Computed values

compound, symmetry, functional, result
SrMgAg4Al2, R-3m, r2SCAN, mean Bader charge (Sr) 1.39 e; mean Bader charge (Mg) 1.59 e; mean Bader charge (Ag) -1.14 e; mean Bader charge (Al) 0.79 e
ScMnFeB2, I-4m2, r2SCAN, mean Bader charge (Sc) 1.64 e; mean Bader charge (Mn) 0.32 e; mean Bader charge (Fe) 0.00 e; mean Bader charge (B) -0.98 e
YPd15Bi4, P4/mmm, r2SCAN, mean Bader charge (Y) 1.75 e; mean Bader charge (Pd) -0.29 e; mean Bader charge (Bi) 0.66 e
Fr2Zn2Se3, C2/m, r2SCAN+rVV10, mean Bader charge (Fr) 0.78 e; mean Bader charge (Zn) 0.81 e; mean Bader charge (Se) -1.06 e
SrGaSbO, P63mc, r2SCAN, mean Bader charge (Sr) 1.56 e; mean Bader charge (Ga) 0.74 e; mean Bader charge (Sb) -0.88 e; mean Bader charge (O) -1.42 e
CuInHfSe4, Imma, r2SCAN, mean Bader charge (Cu) 0.49 e; mean Bader charge (In) 1.24 e; mean Bader charge (Hf) 2.11 e; mean Bader charge (Se) -0.96 e
Y3ZnSi3, Imm2, r2SCAN, mean Bader charge (Y) 1.56 e; mean Bader charge (Zn) -0.70 e; mean Bader charge (Si) -1.33 e
Tl2AgCrBr6, P21/c, r2SCAN+U+rVV10, mean Bader charge (Tl) 0.72 e; mean Bader charge (Ag) 0.58 e; mean Bader charge (Cr) 1.48 e; mean Bader charge (Br) -0.58 e
CaAcZn2, Fm-3m, r2SCAN, mean Bader charge (Ca) 1.30 e; mean Bader charge (Ac) 1.26 e; mean Bader charge (Zn) -1.28 e
Sr2Au3Zn4Sn, P-4m2, r2SCAN, mean Bader charge (Sr) 1.44 e; mean Bader charge (Au) -1.11 e; mean Bader charge (Zn) 0.15 e; mean Bader charge (Sn) -0.14 e
PtTe2, Cmcm, r2SCAN+rVV10, mean Bader charge (Pt) -0.45 e; mean Bader charge (Te) 0.22 e
BaPt2In2, C2/c, r2SCAN, mean Bader charge (Ba) 1.33 e; mean Bader charge (Pt) -1.10 e; mean Bader charge (In) 0.43 e
BaAsN, C2/m, r2SCAN+rVV10, mean Bader charge (Ba) 1.34 e; mean Bader charge (As) -1.14 e; mean Bader charge (N) -0.20 e
KNaZnP2O7, P21/c, r2SCAN, mean Bader charge (K) 0.91 e; mean Bader charge (Na) 0.89 e; mean Bader charge (Zn) 1.40 e; mean Bader charge (P) 3.86 e; mean Bader charge (O) -1.56 e
Y7SbAs5, Cmcm, r2SCAN+rVV10, mean Bader charge (Y) 1.65 e; mean Bader charge (Sb) -1.95 e; mean Bader charge (As) -1.92 e
Sc3CSe2, Immm, r2SCAN, mean Bader charge (Sc) 1.68 e; mean Bader charge (C) -2.24 e; mean Bader charge (Se) -1.41 e
Ba3(BO3)2 (barium orthoborate), Pnnm, r2SCAN, mean Bader charge (Ba) 1.61 e; mean Bader charge (B) 2.39 e; mean Bader charge (O) -1.60 e
Ta2RuPt, I4/mmm, r2SCAN, mean Bader charge (Ta) 1.16 e; mean Bader charge (Ru) -0.84 e; mean Bader charge (Pt) -1.48 e
RhNb4S8, P63/mmc, r2SCAN, mean Bader charge (Rh) 0.55 e; mean Bader charge (Nb) 1.58 e; mean Bader charge (S) -0.86 e
Rb2Ag2PaTe4, C2/m, r2SCAN+rVV10, mean Bader charge (Rb) 0.78 e; mean Bader charge (Ag) 0.09 e; mean Bader charge (Pa) 1.92 e; mean Bader charge (Te) -0.92 e
WNi12In3, P4/mmm, r2SCAN, mean Bader charge (W) 0.85 e; mean Bader charge (Ni) -0.20 e; mean Bader charge (In) 0.53 e
CuGa, P6/mmm, r2SCAN, mean Bader charge (Cu) -0.23 e; mean Bader charge (Ga) 0.23 e
Tl2Mn(SO4)2·6H2O, P21/c, r2SCAN+U+rVV10, mean Bader charge (Tl) 0.85 e; mean Bader charge (Mn) 1.61 e; mean Bader charge (H) 0.64 e; mean Bader charge (S) 4.06 e; mean Bader charge (O) -1.37 e
C9H11N3O2S, P-1, r2SCAN+rVV10, mean Bader charge (C) 0.32 e; mean Bader charge (H) 0.24 e; mean Bader charge (O) -1.20 e; mean Bader charge (N) -1.00 e; mean Bader charge (S) -0.13 e